DFT results

Q: What does r²SCAN+D3(BJ)-ATM give for Rb₂TeO₄ in No. 121?
A: The static dielectric constant ε0 is 4.

Task: estimate the r²SCAN+D3(BJ)-ATM result for RbKMgGeO₄ in No. 82.
Answer: static dielectric constant ε0 10

Q: What does PBEsol give for wolframite InTaO4 in P2/c (+1% uniaxial strain along [010], other dimensions held)?
A: The static dielectric constant ε0 is 18.

Q: What does r²SCAN+D4 give for ordered MgBiS₂Br₀.₅Cl₀.₅ in No. 8?
A: The static dielectric constant ε0 is 20.

Q: What does r2SCAN give for ordered Ga₀.₅Al₀.₅As in No. 25 (in the unit cell of GaAlP₂)?
A: The static dielectric constant ε0 is 11.

Q: What does PBEsol give for LuVO₄ in No. 13?
A: The static dielectric constant ε0 is 20.

Task: estimate the r2SCAN result for Lu₃ScSe₃O₄ in No. 38 (remark: doubtful: the k-mesh, or the interpolation on it, may be too coarse).
Answer: static dielectric constant ε0 47

Q: What does r²SCAN+D3(BJ)-ATM give for CsSbCl6 in R-3 (+1.2% biaxial strain in the (0001) plane)?
A: The static dielectric constant ε0 is 5.

Task: estimate the PBEsol result for ordered Mg₀.₇₅Zn₀.₂₅S₀.₅Se₀.₅ in No. 5.
Answer: static dielectric constant ε0 8

Q: What does r2SCAN give for LiHg2AlSe4 in I-4 (+3% biaxial strain in the (110) plane) (remark: doubtful)?
A: The static dielectric constant ε0 is 15.

Task: estimate the r2SCAN result for MgZn₂In₂O₆ in No. 160 (-2% (11-20) biaxial strain).
Answer: static dielectric constant ε0 12

Q: What does r2SCAN give for NaInSnO₄ in No. 82 (in the unit cell of NaInGeO₄)?
A: The static dielectric constant ε0 is 6.

In experiments on unstrained Nb2O5 (amorphous), the static permittivity is 41.4 (ac value).
Task: estimate the r2SCAN result for Nb₂O₅ in No. 12 (-0.8% axial strain in the [100] direction).
Answer: static dielectric constant ε0 40

Task: estimate the PBEsol result for chalcopyrite CuBSe₂ (-1.5% axial strain in the [110] direction).
Answer: static dielectric constant ε0 11

Task: estimate the AM05 result for CsCl2 in I4/mmm (-1.5% uniaxial strain along [100]).
Answer: static dielectric constant ε0 10

Task: estimate the r2SCAN result for ordered Mg₀.₅Zn₀.₅KF₃ in No. 225 (in the unit cell of MgZnTl₂F₆).
Answer: static dielectric constant ε0 9

Q: What does AM05 give for CsLiSO₄ in No. 216 (in the unit cell of CsLiSeO₄)?
A: The static dielectric constant ε0 is 12.

Task: estimate the r2SCAN result for Li₃Lu₂ScTe₆ in No. 162.
Answer: static dielectric constant ε0 19

Task: estimate the r²SCAN+D4 result for SrAg2Se2 in P-3m1 (remark: doubtful).
Answer: static dielectric constant ε0 13

Task: estimate the PBEsol result for ScNbO₄ in No. 12.
Answer: static dielectric constant ε0 22

Task: estimate the PBEsol result for Rb2Cd2F4BrCl in I4mm.
Answer: static dielectric constant ε0 6

Q: What does r2SCAN give for Ba₂SrO₃ in No. 63 (under an applied pressure of 6 GPa)?
A: The static dielectric constant ε0 is 16.

Q: What does r2SCAN give for BaGaAlTe₄ in No. 125?
A: The static dielectric constant ε0 is 10.

Task: estimate the PBEsol result for CsLaSe2 in P-3m1.
Answer: static dielectric constant ε0 13

Task: estimate the r2SCAN result for Mg2CdZnS4 in Cm.
Answer: static dielectric constant ε0 8

Task: estimate the PBEsol result for MgCuAgSiSe₄ in No. 82 (remark: doubtful).
Answer: static dielectric constant ε0 11

Task: estimate the r2SCAN result for Na₂MgSnSe₄ in No. 82 (under an applied pressure of 0.5 GPa).
Answer: static dielectric constant ε0 8

Task: estimate the PBEsol result for SrCa2As2 in P-3m1 (-2.4% biaxial strain in the (0001) plane).
Answer: static dielectric constant ε0 14

Task: estimate the PBEsol result for CdBe₇S₅Se₃ in No. 156 (+1.5% (0001) biaxial strain).
Answer: static dielectric constant ε0 8

Experimentally, AlNbO4 (C2/m) has a static permittivity of 12 (ceramic, microwave frequency).
Task: estimate the r²SCAN+D3(BJ) result for AlNbO₄ in No. 119 (input structure in space group I-4m2).
Answer: static dielectric constant ε0 21

Q: What does PBEsol give for Cs2PdF6 in P-3m1 (at 5 GPa)?
A: The static dielectric constant ε0 is 5.

Q: What does PBEsol give for InGa₂P₂As in No. 119 (remark: doubtful)?
A: The static dielectric constant ε0 is 15.